Compound & Space group & System & Functional & Distance from the Na atom to its nearest neighbour, Zn (charge +1) [Å] \\
\hline
ZnTe & F-43m & interstitial Na & DD-RSH-CAM & 2.81 \\